{"compound": "Ba2Sc2O5", "space_group": "P4/mmm", "system": "P = 3 GPa", "method": "WC", "calculated minimum direct energy gap [eV]": 1.574}